Crystal & Symmetry & Case & Functional & on-site magnetic moment of Mn in the +1 charge state, integrated over the PAW sphere [μ_B] & on-site magnetic moment of Mn in the 0 charge state, integrated over the PAW sphere [μ_B] & on-site magnetic moment of Mn in the -1 charge state, integrated over the PAW sphere [μ_B] & on-site magnetic moment of Mn in the -2 charge state, integrated over the PAW sphere [μ_B] \\
\hline
ordered Hf$_{0.5}$Zr$_{0.5}$O$_{2}$ & P-1 & Mn$_{\mathrm{Hf}}$, ordered phase of the alloy & r²SCAN & 2.89 & 2.92 & 3.74 & 4.52 \\